Computed values

compound  symmetry  case  theory  result
GdP<sub>5</sub>  P2<sub>1</sub>/m  La<sub>Gd</sub> center, 1-in-6 replacement  PBEsol  lattice constant a 4.797 Å; lattice constant b 9.456 Å; lattice constant c 5.370 Å; mean distance from the doped site to its 8 nearest neighbours 3.037 Å; change in volume per atom 0.017 %
CaScPt<sub>2</sub>Ga<sub>2</sub>  P-3m1  -  r2SCAN  lattice constant a 4.380 Å; lattice constant c 6.967 Å
LiLuSTe  P3m1  I<sub>Te</sub> center, 1-in-9 replacement  r2SCAN  lattice constant a 4.122 Å; lattice constant c 6.953 Å; mean distance from the doped site to its 6 nearest neighbours 3.066 Å; change in volume per atom 0.023 %
Y<sub>6</sub>GaSn<sub>2</sub>  P-62m  -  r2SCAN  lattice constant a 8.263 Å; lattice constant c 4.321 Å; density 5.462 g/cm³; mean distance to the nearest neighbour 3.131 Å; shortest distance between two atoms 3.025 Å
BaMgAsH  P3m1  -  HSE06  lattice constant a 4.506 Å; lattice constant c 5.086 Å; density 4.410 g/cm³; mean distance to the nearest neighbour 2.283 Å; shortest distance between two atoms 1.931 Å
Ba<sub>3</sub>Fe<sub>2</sub>InO<sub>9</sub>  P-3m1  Al<sub>Fe</sub> center, 1-in-4 replacement  r2SCAN  lattice constant a 5.660 Å; lattice constant c 6.948 Å; mean distance from the doped site to its 6 nearest neighbours 1.985 Å; change in volume per atom -0.326 %
MgRh<sub>2</sub>PdB  P2/m  Li<sub>Pd</sub> center, 1-in-6 replacement  r2SCAN  lattice constant a 4.077 Å; lattice constant b 4.077 Å; lattice constant c 4.116 Å; mean distance from the doped site to its 2 nearest neighbours 2.009 Å; change in volume per atom -0.497 %
V2GaC  P63/mmc  Ta substituting for V, 25% Ta  r2SCAN  lattice constant a 2.977 Å; lattice constant c 12.96 Å; mean distance from the doped site to its 3 nearest neighbours 2.163 Å; change in volume per atom 5.548 %
Mg<sub>3</sub>WPt<sub>12</sub>  P4/mmm  -  r2SCAN  lattice constant a 3.930 Å; lattice constant c 15.73 Å
ordered Hf<sub>0.125</sub>Ti<sub>0.875</sub>N  C2/m  O<sub>N</sub> center (site 2 of 4), 12.5% O-doped  r2SCAN  lattice constant a 19.86 Å; lattice constant b 3.030 Å; lattice constant c 5.255 Å; mean distance from the doped site to its 6 nearest neighbours 2.233 Å; change in volume per atom 0.374 %
Al<sub>2</sub>MoO<sub>6</sub>  P4<sub>2</sub>/mnm  Ta<sub>Mo</sub> center, 1-in-4 replacement  r2SCAN  lattice constant a 4.492 Å; lattice constant c 8.622 Å; mean distance from the doped site to its 6 nearest neighbours 1.977 Å; change in volume per atom 0.852 %
PtAg3  Pm-3m  Cu substituting for Ag, 1 in 24  r2SCAN  lattice constant a 4.039 Å; mean distance from the doped site to its 12 nearest neighbours 2.814 Å; change in volume per atom -0.921 %